First-principles data

crystal  space group  case  functional  remark  result
B3 aluminium antimonide  -  Hf(Al)  r2SCAN+rVV10  -  net atomic charge of Hf from Bader analysis, defect charge state +1 1.62 e; net atomic charge of Hf from Bader analysis, defect charge state -1 1.21 e
the reaction CH3C(O)CHC(CH2)O* → CH2C(O)CHC(CH2)O* + H* on Rh(211)  -  -  rev-vdW-DF2  not checked against measurements  Δ_rE for separately adsorbed species -0.23 eV
bare Cu(111)  -  reaction MoCl5 → MoCl4* + Cl* at a full inhibitor layer of butylphosphonic acid (bound by BuPO3H2 → PC4H10O3* + ½ H2; 5.4 per nm²), less one molecule per cell,, 1.48 nm² cell, gas at 10 Pa  transition-state theory on r2SCAN+rVV10  not checked against measurements; each molecule is taken to wait as the bound ion; from a constrained structure, not a true saddle; the inhibitors move aside, over an unknown barrier; the reference layer relaxed to a lower form; the top may be a constrained point on the way into the layer; with estimated vibrations  log10(k_−1/s⁻¹) for the reverse step at 400 °C 0.7
slab model of the orthorhombic Pca21 ZrO2 (100) surface (free-standing, 6 cation layers)  -  polar axis c, 1×2 cell, bare, doped with 2 Gd for Zr and 1 O vacancy per 51 Å² cell, dopants in the second cation layer  one-shot HSE06 on r2SCAN+rVV10 orbitals and geometries  the same calculation in r2SCAN+rVV10 missed its lab check; the doped film is only metastable; the doped film is only metastable with the dopants in the middle  E_seg vs. mid-film position (negative = favourable) -0.114 eV per Gd
amorphous In-Ga-Zn oxide (In:Ga:Zn = 10:1:1)  -  O atom (bonded to 3 In and 1 Zn at 2.06 to 2.22 Å), defect-free, quenched sample 4  LAK on r2SCAN geometries  such values missed their lab check; a learned potential made the glass  ¹⁷O quadrupole coupling constant (C_Q) -2.23 MHz
slab model of the orthorhombic Pca21 Hf0.5Zr0.5O2 (011) surface (free-standing, 8 cation layers)  -  polar axis c, Hf and Zr in alternate planes, with 1 × (O²⁻ added on the positive face and O²⁻ taken off on the negative face) per 37 Å² cell  r2SCAN+rVV10  not checked against measurements; it may have no barrier to the lower form; only metastable; the k-mesh can miss a band edge  ionization energy at the positive polar face 6.92 eV; ionisation energy at the polarisation's negative face 5.46 eV; depth of the conduction band minimum below the vacuum level of the positive polar face 3.20 eV; χ (P⁻ surface) 1.74 eV; calculated energy gap (counting any surface states) 3.7 eV
wurtzite GaN doped with Sc (41.7% of all cation sites), with the dopants filling adjacent c-planes in sequence  -  stress-free, Ga28Sc20N48 cell  HSE06  the same calculation in r2SCAN+rVV10 missed its lab check  high-frequency dielectric constant perpendicular to the c axis 5.49; ε_zz^∞ (z ∥ c) 5.47
an isolated pair of neutral Fe and Br atoms  -  lowest electronic state found, spin-unrestricted  scalar-relativistic r2SCAN  -  excess of α over β electrons at an interatomic distance of 0.6 Å 1; excess of α over β electrons at an interatomic distance of 0.7 Å 1; excess of α over β electrons at an interatomic distance of 0.8 Å 1; excess of α over β electrons at an interatomic distance of 0.9 Å 1; excess of α over β electrons at an interatomic distance of 1 Å 3; excess of α over β electrons at an interatomic distance of 1.1 Å 3
bare Si(100), with buckled dimers (p(2×2))  -  band of the rock of CH3 bonded to Si (mixed with the antisymmetric Si-C stretch of CH3 bonded to Si; the 3rd highest in wavenumber of 3 such; 3 modes per cell) at the reacting site after the step SiMe3Cl → SiMe3* + Cl*, 1.2 nm² cell  r2SCAN+rVV10  the product may have lower forms  ν̃_harm of the band's lowest-wavenumber component 677 cm^-1; maximum harmonic wavenumber among the band's modes 699 cm^-1
F atom elimination from CF3CH2CHF2 upon gas-phase electron capture to leave the CF3CH2CHF⁻ anion  -  parent molecule: 1,1,1,3,3-pentafluoropropane  r2SCAN-D4//ωB97X-D3(BJ)  not checked against measurements  thermochemical threshold at 0 K 4.37 eV
adsorbate-free CoSi2(111) cut to expose an intact Si-Co-Si sandwich layer  -  Si atom (bonded to 2 N and 2 C) of intact adsorbed SiMe2(NMe2)2, coverage 0.91 per nm²  r2SCAN ΔSCF on r2SCAN+rVV10 geometries  its lab check passed, but had no case like this  initial-state term of ΔE_B(Si 2p3/2) relative to the substrate line 1.62 eV
AlZrNi2  Fm-3m  -  r2SCAN  not checked against measurements; the lattice has imaginary phonons at 295 K in one or more functionals  combined area of the spin-up and spin-down Fermi surfaces 32.2 Å⁻²; average Fermi velocity 3.98 ×10⁵ m/s; density of states at the Fermi level 0.768 states/(eV atom)